First-principles data

- CaAu2Si [Cmcm]: r2SCAN meta-GGA permittivity at 633 nm (ε1) -3.4, permittivity at 633 nm (ε2) 9.2
- Ag6ZnSn [P-1]: r2SCAN meta-GGA width of hyperbolic range 0.00 eV, mean interband ε2 from 800 to 2500 nm 54
- CmHI2 [R3m]: r2SCAN+rVV10 band centre from the valence band top (filled shells, I 5p) -1.87 eV
- TmPdAl [Pnma]: r2SCAN meta-GGA elastic constant (C11) 151 GPa, elastic constant (C12) 77.1 GPa, elastic constant (C13) 86.7 GPa, elastic constant (C22) 174 GPa, elastic constant (C23) 91.8 GPa, elastic constant (C33) 156 GPa
- Cs2(O2)Br [C2/m]: r2SCAN+rVV10 magnetic moment 0.00 μB per atom
- Cm2Rh3Cu [R-3m]: r2SCAN meta-GGA sizes of spin moments (with spin-orbit coupling, Cm) 6.60 μB
- WSe6AtCl6 [P-1]: HSE06 hybrid DFT calculated least direct gap 1.32 eV
- La2Cr2C3 [C2/m]: r2SCAN meta-GGA elastic constant (C46) 13.0 GPa
- K2AcPuS4 [P2/m]: r2SCAN+rVV10 sizes of spin moments (with spin-orbit coupling, Pu) 4.58 μB, net spin moment (with spin-orbit coupling) 4.85 μB per formula unit
- LaNb6Sn6 [Immm]: r2SCAN meta-GGA colour CIELAB (L*) 75, colour CIELAB (a*) 2, colour CIELAB (b*) 3, colour CIELAB (C*) 3
- Pb2Bi2Se5 [P-3m1]: r2SCAN+rVV10 distance to the next valence band 0.27 eV
- SrAt2 [P-3m1]: r2SCAN+rVV10 shifted to the HSE06 gap refractive index at long wavelengths 2.02, electronic permittivity 4.08, refractive index at 589 nm 2.10, birefringence at long wavelengths 0.005, birefringence at 589 nm 0.005, Abbe number 18